First-principles data

At the PBEsol level, Ga2Te5 in I4/m (+1% [100] uniaxial strain) shows a volume of 30.4 Å³/atom.
At the r²SCAN+D3(BJ) level, C22H14N2O2S in C2/c shows a calculated smallest direct gap of 1.846 eV.
At the PBEsol+D3(BJ) level, LaCuO3 in R-3c shows a density of states within about 0.2 eV of the Fermi level of 0.269 states/eV per atom.
At the r²SCAN+D3(BJ) level, HgInPSe in R3m (remark: doubtful: it includes the strain energy of another functional's geometry) shows a formation energy of -0.33 eV/atom.
At the PET-OMat-S (machine-learned potential) level, Co2PtMn in Pmmm (remark: not the ground state) shows a volume of 11.9 Å³/atom.
According to DSH, rhombohedral BiAlO3 has a calculated smallest direct gap of 4.983 eV.
According to HSE06, FeCoPd4 in P2_1/m has a density of states within about 0.4 eV of the Fermi level of 0.374 states/eV per atom, a spin polarisation near the Fermi level of -36.30 % and a largest spin moment on one atom of 3.648 μB.
At the revTPSS level, ZrNbSe4 in P2/m (+3% [001] uniaxial strain) shows a density of states within about 0.2 eV of the Fermi level of 0.464 states/eV per atom.
At the PBEsol level, Yb2AgAuIn4 in Amm2 (+3% [010] uniaxial strain) shows an energy relative to the unstrained cell of 4.440 meV/atom and a uniaxial stress, positive in tension of 2.201 GPa.
According to PBEsol, NbVO5 in P4/nmm (-1% uniaxial strain along [001]) (remark: doubtful) has an electron effective mass of 0.92 m_e.
At the HSE06+D3(BJ) level, Ge3S2Se2Te2 in P3m1 shows a calculated band gap of 0.00 eV.
At the rMS-RPBEl level, CoPdTi2 in Pm shows a density of states within about 0.2 eV of the Fermi level of 0.791 states/eV per atom and a mean Fermi velocity of 2.525 10⁵ m/s.
According to r²SCAN+D3(BJ), γ-nitrogen (N) has an energy relative to the P63/mmc structure of -7.90 meV/atom.
At the PET-OMat-S (machine-learned potential) level, Eu2Pd2Al in Fdd2 shows a volume of 23.3 Å³/atom.
At the PBEsol level, MgV4Co5 in P4/mmm (remark: doubtful) shows a magnetic moment of 0.64 μB/atom.
According to PBEsol, FeNi5 in P-62m has a magnetic moment of 0.95 μB/atom.
According to PBEsol, cubic perovskite BaPbO3 has a density of 8.287 g/cm³, a mean distance to the nearest neighbour of 2.320 Å, a lattice constant a of 4.285 Å and a mean distance from the Pb site to its 6 nearest neighbours of 2.142 Å. As measured, it has a density of 8.3 g/cm³ (perovskite) and a = 4.273 Å (cubic perovskite).
According to HISS, VCo5Al2 in R-3m (remark: doubtful: the run may have ended in a false, metastable or unconverged electronic or spin state) has a density of states within about 0.2 eV of the Fermi level of 0.329 states/eV per atom, a spin polarisation near the Fermi level of -26.66 % and a largest spin moment on one atom of 1.758 μB.
At the HSE06 level, NaCu2InTiSe4 in P-42m shows a volume of 27.2 Å³/atom.
According to HSE06, CoRu2Sb in Fm-3m (+3% biaxial strain in the (111) plane) has a magnetic moment of 0.57 μB/atom.
At the PBEsol level, Cd2BiSbO6 in R-3 shows a formation energy of -1.31 eV/atom.
At the PBEsol level, Ca5S4Se in C2/m (+2.25% shear strain between [001] and [010]) (remark: doubtful) shows an electron effective mass of 0.40 m_e.
At the PBEsol level, FeIr2Zn in R-3m (tetrahedral spin order) shows a mean distance to the nearest neighbour of 2.589 Å.
According to LDA, Mo2IrO6 in P-3m1 (7.5 GPa) (remark: not the ground state) has a density of states within about 0.2 eV of the Fermi level of 0.455 states/eV per atom, a spin polarisation near the Fermi level of -46.43 % and a largest spin moment on one atom of 1.541 μB.